Calculations on tetragonal Sr₂Cr₂OTe₂F₂ in I4/mmm (12 GPa) with SCAN yield an electronic DOS in a window of about ±0.2 eV centered on the Fermi energy of 0.179 states/eV per atom, a degree of spin polarisation around EF of 89.71 % and a maximum spin magnetic moment on a single atom of 3.707 Bohr magnetons.
Calculations on cubic CaLaCd₂ in Fm3̄m with HSE12s+SOC yield an electronic DOS in a window of about ±0.2 eV centered on the Fermi energy of 0.584 states/eV per atom and a mean carrier speed at the Fermi energy of 5.576 10⁵ m/s.
Calculations on cubic ZrFeRhGa in F4̄3m (+1.5% (001) biaxial strain, out-of-plane dimension fixed) with r2SCAN meta-GGA yield an electronic DOS in a window of about ±0.2 eV centered on the Fermi energy of 0.109 states/eV per atom, an E_strain of 8.795 meV per atom and a ⟨σ∥⟩ (tension positive) of 6.234 GPa.
Calculations on rhombohedral Rh₂Cu₃ in R3̄m (+1.5% (0001) biaxial strain, out-of-plane dimension fixed) with DFT (PBEsol) yield an electronic DOS in a window of about ±0.2 eV centered on the Fermi energy of 0.898 states/eV per atom, an E_strain of 8.670 meV per atom and a ⟨σ∥⟩ (tension positive) of 6.984 GPa.
With DFT (PBEsol), we obtain for orthorhombic NbMo₅ in Cmmm an electronic DOS in a window of about ±0.2 eV centered on the Fermi energy of 0.527 states/eV per atom, a GH of 116.5 GPa, a Hill-averaged Young's modulus of 304.5 GPa, a free-carrier plasma energy averaged over all directions of 7.629 eV, a ρ0λ averaged over transport directions of 7.278 10⁻¹⁶ Ω m² and a Voigt-Reuss-Hill Poisson ratio ν_VRH of 0.307.
With DFT (PBEsol), we obtain for trigonal Ni₂Ga₂Sn in P3̄m1 an electronic DOS in a window of about ±0.2 eV centered on the Fermi energy of 0.256 states/eV per atom.
With SCAN+rVV10, we obtain for trigonal In₂B₂NSb₃ in P3m1 an electronic DOS in a window of about ±0.2 eV centered on the Fermi energy of 0.186 states/eV per atom.
Calculations on cubic TiRu₃C in Pm3̄m with optB86b-vdW yield an electronic DOS in a window of about ±0.2 eV centered on the Fermi energy of 0.282 states/eV per atom, a GH of 176.1 GPa, a Hill-averaged Young's modulus of 437.0 GPa, a second-order elastic constant C11 of 588.8 GPa, a second-order elastic constant C12 of 127.5 GPa and a second-order elastic constant C44 of 146.8 GPa.
With vdW-DF-C09, we obtain for Hf2V3Co in R-3m an electronic DOS in a window of about ±0.2 eV centered on the Fermi energy of 0.798 states/eV per atom.
With r2SCAN meta-GGA, we obtain for rhombohedral GaAl₄N₂As₃ in R3m (biaxially strained by -0.75% in the (0001) plane) an electronic DOS in a window of about ±0.2 eV centered on the Fermi energy of 0.042 states/eV per atom, an E_strain of 1.250 meV per atom and a ⟨σ∥⟩ (tension positive) of -1.526 GPa.
With HSEsol, we obtain for orthorhombic TiNi₄Ga in Cmmm (with the lattice vectors of ScNi₄Ga) an electronic DOS in a window of about ±0.2 eV centered on the Fermi energy of 0.546 states/eV per atom.
Calculations on ZrSnS2Te2 in P3m1 (+0.75% uniaxial strain along [11-20]) with r2SCAN+D3(BJ) yield an electronic DOS in a window of about ±0.2 eV centered on the Fermi energy of 0.154 states/eV per atom, an E_strain of 0.300 meV per atom and a stress along the uniaxial loading direction (positive for tension) of 0.528 GPa.
Calculations on L12 VRh₃ (+2.4% uniaxial strain parallel to [001]) with HISS yield an electronic DOS in a window of about ±0.2 eV centered on the Fermi energy of 0.355 states/eV per atom, a mean carrier speed at the Fermi energy of 6.874 10⁵ m/s, an E_strain of 8.149 meV per atom and a stress along the uniaxial loading direction (positive for tension) of 8.384 GPa.
With DFT (PBEsol), we obtain for C15 NbCo₂ in Fd3̄m (+3% (001) biaxial strain, out-of-plane dimension fixed) an electronic DOS in a window of about ±0.2 eV centered on the Fermi energy of 1.709 states/eV per atom, an E_strain of 37.81 meV per atom and a ⟨σ∥⟩ (tension positive) of 15.12 GPa.
With r2SCAN meta-GGA, we obtain for C15 HfCr₂ an electronic DOS in a window of about ±0.2 eV centered on the Fermi energy of 0.512 states/eV per atom.
Calculations on monoclinic Zr₂TaC₂ in C2/c (with the lattice vectors of Ti₂TaC₂) with r2SCAN+SOC yield an electronic DOS in a window of about ±0.2 eV centered on the Fermi energy of 0.386 states/eV per atom.